Computed values

Q: What does transition-state theory on HSE06-D3(BJ)//r2SCAN+rVV10 give for the reaction OH* + aniline → NHPh* + H2O on a-InGaZnO4 slab with 6.9 surface OH per nm² (1.16 nm² slab cell, gas phase at 10 Pa) (remark: r2SCAN+rVV10 missed its lab check on sticking probabilities; one patch of a glass that a learned potential made; the slab has a lower form)?
A: The Arrhenius Ea of the reaction from the adsorbed state at 250 °C is 0.66 eV, the log10 of the rate constant from the adsorbed state in s⁻¹ at 250 °C is 6.9, the log10 of the reverse rate constant in s⁻¹ at 250 °C is 10.5 and the log10 γ (γ = reaction probability per collision) at 250 °C is -2.6.

Q: What does ωB97X-D3(BJ) give for the gas-phase protolysis Ir(acac)(cod) + HCl → Ir(cod)Cl + Hacac (Hacac: acetylacetone (enol), acac: acetylacetonate, cod: 1,5-cyclooctadiene)?
A: The length of the first reactant's iridium–oxygen bond undergoing reaction is 2.06 Å, the Mayer bond order of the first reactant's reacting iridium–oxygen bond is 0.87, the net charge on the Ir atom in reactant 1 by Hirshfeld partitioning is 0.20 e, the reacting H-Cl bond distance in reactant 2 is 1.28 Å and the MBO(H–Cl) for the reacting bond in the second reactant is 0.99.

Task: estimate the RPBE//rev-vdW-DF2 result for Ti(N(CH3)2)4 adsorbed on Al3Ti(110) terminated by a plane of Al atoms (remark: the same calculation in rev-vdW-DF2 missed its lab check).
Answer: adsorption energy E_ads (negative = bound) 0.79 eV and formation energy w.r.t. Ti(s) + CH4(g) + NH3(g) + H2(g) 8.52 eV

Q: What does PBEsol + transition-state theory with r2SCAN vibrations give for the Al surface vacancy on CsCl-structured RhAl(211) with mixed Al–Rh termination (bulk-terminated surface) (remark: the same calculation in r2SCAN missed its lab check on pure metals' adatoms; this ideal face wouldn't be stable in equilibrium)?
A: The log10 of the surface-defect hopping diffusivity in cm²/s at 300 °C, parallel to [01-1] is -16.2, the log10 of the surface mass-transport diffusivity δD (cm³/s) at 100 °C along [01-1], stoichiometric crystal is -48.6, the log10 of the surface mass-transport diffusivity δD (cm³/s) at 300 °C along [01-1], stoichiometric crystal is -34.8 and the log10 of the surface mass-transport diffusivity δD (cm³/s) at 400 °C along [01-1], stoichiometric crystal is -31.0.

Task: estimate the DFT (r2SCAN) result for interstitial C at the asymmetric 53° grain boundary (12 -10 -2 3)/(-4 -6 10 13) in hcp Ru (site ranked 3 of 123 from the most stable by a learned potential, 0.77 solute atoms per nm²) (remark: not checked against measurements).
Answer: segregation energy relative to the most stable bulk Ru site (negative = bound) -1.38 eV

Task: estimate the scalar-relativistic r2SCAN result for an isolated Br⁰–Te⁰ atom pair (vs. Ecm, classical scattering on the repulsive part of V(r), lowest state found) (remark: not checked against measurements).
Answer: diffusion cross section at 100 eV 5.23 Å², diffusion cross section at 300 eV 3.24 Å², diffusion cross section at 1000 eV 1.79 Å² and diffusion cross section at 3000 eV 0.934 Å²

Task: estimate the DFT (r2SCAN) result for an O atom (bonded to 3 In; 3.31 Å from the defect) at interstitial H (charge -1; as H on metal; nearest metals Zn at 1.7 Å, Zn at 1.8 Å, In at 2.4 Å, In at 3.2 Å and Ga at 3.2 Å) in In-Ga-Zn oxide (amorphous, 4:2:3 metal atomic ratio) (remark: not checked against measurements; a learned potential made the glass; usually not the lowest form at this charge; includes a lasting rearrangement of the glass; without the cell's charged background, about 0.2 eV higher per unit of positive charge; with the core hole its sign may differ).
Answer: initial-state chemical shift of the O 1s binding energy from its mean in the defect-free film 0.01 eV and O 1s binding energy shift in the initial-state approximation, relative to the same atom without the defect 0.11 eV

Task: estimate the rev-vdW-DF2 result for BCl3 on an otherwise clean Co(0001) surface (molecular adsorption, coverage 1.19 nm⁻²) (remark: the same calculation in r2SCAN+rVV10 missed its lab check; at best metastable, as a reacted form is lower in r2SCAN+rVV10).
Answer: adsorption energy (negative if bound) -1.28 eV

Task: estimate the RPBE on r2SCAN geometries result for molybdenum impurity atoms dissolved in TiRu in Pm-3m (chemical-potential range limited by precipitation of the pure elements or by vacancies forming spontaneously, without other compounds as competing phases) (remark: the same calculation in r2SCAN missed its lab check; this route is in doubt).
Answer: Ru-rich equilibrium activation enthalpy of diffusion via V_Ru, with its most stable site as the zero of energy 7.01 eV and equilibrium activation energy Q for diffusion via Ru vacancies in the Ti-rich limit, measured from its lowest-energy site 5.03 eV

Task: estimate the ωB97X-D3(BJ) result for gaseous MoO(SiH3)(OH)I2.
Answer: magnitude of the dipole moment 1.66 D

Q: What does DFT (r2SCAN) give for an O vacancy (charge +1; the missing O was bonded to 3 Ga; nearest metals Ga at 1.7 Å, Ga at 1.9 Å, Ga at 2.3 Å, In at 3.5 Å and Ga at 3.7 Å) in amorphous In-Ga oxide (In:Ga = 1:5) (remark: not checked against measurements; a learned potential made the glass; this form is never the stable one in HSE06)?
A: The overall ESR hyperfine broadening from In, Ga and H nuclei (standard deviation σ) is 54.0 mT, the rms width of the whole ESR spectrum from In, Ga and H hyperfine coupling with the dominant nucleus omitted is 23.8 mT and the participation ratio P of the spin distribution (~180-atom cell, whole cell = 1) is 0.042.

Task: estimate the r2SCAN+rVV10 result for a free-standing (101) film of 8 cation layers cut from polar orthorhombic (Pca21) HfO2 (polar axis c, with 3 HF taken up on each face per 36 Å² cell) (remark: not checked against measurements; it may have no barrier to the lower form; only metastable).
Answer: average M–(μ_3-OH) bond length at the P+ surface 2.26 Å, ⟨q_Bader⟩ for OH coordinated by 3 cations on the positive polar face -0.67 e, mean bond distance to the cation for 1-coordinate H2O on the positively polarised face 2.28 Å and Bader charge averaged over H2O species bonded to 1 cation at the surface with positive bound charge 0.06 e

Task: estimate the transition-state theory on HSE06-D3(BJ)//r2SCAN+rVV10 result for Mo(CO)6 adsorbed on a full inhibitor layer of 1-octanethiol (bound by OctSH + OH* → C8H17S* + H2O; 4.5 per nm²), less one molecule per cell, on a-Al2O3 slab with 7.2 surface OH per nm² (in-plane cell area 1.11 nm²) (remark: not checked against measurements; one patch of a glass that a learned potential made; the slab has a lower form; with estimated vibrations).
Answer: Ea(molecular desorption, 250 °C) in the Arrhenius rate law 0.39 eV, lg(k_des/s⁻¹), molecular desorption, T = 150 °C 11.7 and lg(k_des/s⁻¹), molecular desorption, T = 250 °C 12.6

Q: What does rev-vdW-DF2//r2SCAN+rVV10 give for the reaction [C5H7O2]* + Hf(NMe2)4 → NMe2* + [C5H7O2]Hf(NMe2)3* (Hf(NMe2)4 = tetrakis(dimethylamido)hafnium) at a full inhibitor layer of acetylacetone (enol) (bound by Hacac → C5H7O2* + ½ H2; 3.3 per nm²), less one molecule per cell, on bare Mo(110) (1.54 nm² cell) (remark: not checked against measurements; the reference layer relaxed to a lower form)?
A: The TS energy relative to separated reactants is 0.56 eV, the energy barrier with respect to the adsorbed state is 1.22 eV and the reaction energy from the separated reactants to the adsorbed products is 0.16 eV.

Task: estimate the r2SCAN+rVV10 in VASP result for CF2 adsorbed on bare W(110) (coverage 0.88 per nm², intact) (remark: this method missed its lab check; at best metastable, as a reacted form is lower in r2SCAN+rVV10).
Answer: adsorption energy (negative if bound) -2.81 eV

Task: estimate the ωB97M(2)//PBE0-D3(BJ) result for gaseous [Mo(NMe2)5]2 (remark: a ground state's spin is unsure).
Answer: energy of the BS singlet above the triplet 0.0 kJ/mol

Task: estimate the DFT (r2SCAN) result for an O atom (bonded to 1 In and 2 Ga at 1.86 to 2.16 Å) in In-Ga-Zn oxide (amorphous, 2:2:1 metal atomic ratio) (quenched, defect-free, sample ID 4) (remark: such values missed their lab check; a learned potential made the glass).
Answer: ¹⁷O quadrupolar coupling constant C_Q 4.92 MHz and quadrupolar asymmetry parameter ηQ 0.79

Q: What does PBE0-D3(BJ) give for the gas-phase reaction GeMe3(NiPr2) → GeMe3(NHiPr) + propene?
A: The absolute wavenumber of the transition state's imaginary normal mode is 914 cm-1, the C···H separation in the TS structure for the bond undergoing scission is 1.715 Å, the N···C separation in the TS structure for the bond undergoing scission is 1.561 Å and the r‡(N···H), forming is 1.136 Å.

Q: What does detailed balance with unit sticking on optB88-vdW//rev-vdW-DF2 give for SiCl4 adsorbed on the Si/Ti-terminated Ti5Si3(0001) surface (remark: the same calculation in rev-vdW-DF2 missed its lab check on binding energies; the program warned about an electronic state; some starts fell apart, so it may be short-lived)?
A: The log10 of the desorption rate constant in s⁻¹ at 200 °C is -8.2, the log10 of the desorption rate constant in s⁻¹ at 300 °C is -4.1 and the log10 of the desorption rate constant in s⁻¹ at 400 °C is -1.2.

Q: What does LAK on r2SCAN geometries give for a Ga atom (bonded to 4 O; 3.24 Å from the defect) at an O vacancy (charge +2; the missing O was bonded to 1 In, 1 Ga and 1 Zn; nearest metals Zn at 2.4 Å, In at 2.9 Å, Ga at 3.2 Å, Ga at 3.3 Å and Ga at 3.4 Å) in In-Ga-Zn oxide (amorphous, 1:3:2 metal atomic ratio) (remark: such values missed their lab check; a learned potential made the glass)?
A: The C_Q (e²qQ/h) of ⁷¹Ga is -28.6 MHz.

Task: estimate the r2SCAN+rVV10 result for the etch step (*Ge)2(*GeBr)GeBr → the surface without it + GeBr2(g) (GeBr2 leaving, with its neighbour's Br) on Ge(100)-(2×1), with one Br on each dimer atom (1.28 nm² cell) (remark: not checked against measurements; for the first to leave a perfect terrace).
Answer: E_rxn to the adsorbed product state 2.95 eV

Task: estimate the r2SCAN ΔSCF on HSE06 geometries result for the mean line of the regular O atoms inside the amorphous SiO2 on the channel's lower face in a stack of HfO2/SiO2 on Si(110) (remark: one small model of the interface; includes this model's interface dipole).
Answer: O 1s binding energy relative to the Si valence band maximum, calibrated to one experimental peak 532.08 eV

Task: estimate the rev-vdW-DF2 on r2SCAN+rVV10 geometries result for one CO molecule in amorphous carbon hydrogenated to 36 at.% H (model composition C96H54) (bottleneck geometry for a single cell: centre to nearest atom of the empty glass 1.75 Å, shortest guest–glass separation O···H 1.78 Å) (remark: not checked against measurements; the glass is a bond-switching model; for the intact gas, which may also react with the glass).
Answer: permeation activation energy EP (maximum along the most favorable pathway through the glass, measured from the free gas) 1.98 eV and migration energy Em (deepest site to the peak of the lowest-barrier path across the glass) 2.29 eV

Task: estimate the RPBE result for a single Mo adatom on two layers of pseudomorphic Cu on Rh(111) (remark: not checked against measurements; the adatom is metastable, as it's lower once it enters or rearranges the surface; functionals disagree on its spin; the added element's arrangement is assumed).
Answer: Ed (hopping, easiest direction) 0.005 eV

Task: estimate the r2SCAN+rVV10 result for the reaction Br(g) → Br(surface) on initially bare Ag(100), after adsorbing 0.8 Br per nm² (1.33 nm² cell) (remark: this method missed its lab check).
Answer: average reaction energy from zero to this coverage -3.26 eV

Q: What does ωB97M-V//ωB97X-D3(BJ) give for the decomposition of gaseous InH(NH3)⁻ (loosely associated fragments) into neutral In(NH3) and the H⁻ anion (remark: not checked against measurements)?
A: The ΔE_diss(0 K) is 1.89 eV.

Q: What does RPBE on rescaled r2SCAN geometries give for decohesion at a (111) layer of indium atoms substituting for aluminum in Al in Fm-3m (In coverage 3.63 atoms nm⁻² or 1 per 4 primitive 1×1 cells, no net cell charge, cleavage through a 2.30 Å interlayer gap) (remark: not checked against measurements)?
A: The relaxed W_sep (total for the two surfaces) is 0.990 J/m^2.

Task: estimate the r2SCAN+rVV10 result for a free-standing (010) film of 6 cation layers cut from monoclinic (P21/c) Hf0.5Zr0.5O2 (Hf and Zr in alternate planes, with 2 × (O replaced by 2 F) on each face per 27 Å² cell) (remark: not checked against measurements).
Answer: relative change in interlayer spacing from the bulk value for cation layers 1 and 2 (layer 1 at the surface, mean of the two faces) 0.7 %, relative change in interlayer spacing from the bulk value for cation layers 2 and 3 (layer 1 at the surface, mean of the two faces) 0.1 % and relative change in interlayer spacing from the bulk value for cation layers 3 and 4 (layer 1 at the surface, mean of the two faces) 0.1 %

Q: What does hybrid DFT (HSE06) give for interstitial hydrogen near the SiO2/Si(110) heterointerface (within amorphous SiO2, 5.2 Å off interface 2, attached to 1 O in charge state q = +1, to 1 Si in charge state q = -1) (remark: one site in one model)?
A: The total spin magnetic moment (q = 0) is 1 μB, the partial charge of the hydrogen atom from intrinsic atomic orbitals, charge state 0 is 0.03 e and the Hirshfeld spin moment of the H atom carrying the most spin, charge state 0 is 0.76 μB.

Task: estimate the HSE06 ΔSCF on r2SCAN+rVV10 geometries result for a C atom (in C8H21HfN2; bonded to 2 H, N and C; C-N 1.46 Å, C-C 1.53 Å; one of 3 alike) of the adsorbed product of the step O-Hf(NEt2)3* → O-HfH(NEt2)2* + EtN=CHMe (earlier: Hf(NEt2)4 binds at O-H and loses NEt2 as HNEt2) on silanol-terminated SiO2 (α-cristobalite, (101) face) with 4.9 single ≡Si–OH sites per nm² (coverage 0.61 × 10¹⁴ cm⁻²) (remark: its lab check passed, but had no case like this; the product may have lower forms).
Answer: C 1s XPS peak position on a binding-energy scale zeroed at the adsorbate-free surface's vacuum level and calibrated with one measured line 290.59 eV

Q: What does B2GP-PLYP-D3(BJ)//ωB97X-D3(BJ) give for the gas-phase dissociative ionization e⁻ + SnH2Ph → SnH2⁺ (as loosely held pieces) + Ph + 2 e⁻ (remark: not checked against measurements)?
A: The thermodynamic threshold (T = 0 K) is 9.85 eV.

Q: What does PBEsol ΔSCF on r2SCAN+rVV10 geometries give for a surface Al atom (bonded to 6 Ni and 2 Al, and to F of the adsorbate; 0.2 Å above the adsorbate-free surface's top heavy atom; one of 2 alike) beside intact adsorbed SiF4 on pristine NiAl(110) (coverage 1.08 × 10¹⁴ cm⁻²) (remark: its lab check passed, but had no case like this; partly dissociated, with a bond stretched by over 18%; its calibration, in a metal, may not carry over)?
A: The Al 2p3/2 binding energy (referenced to the Fermi level, calibrated to one measured line) is 73.04 eV.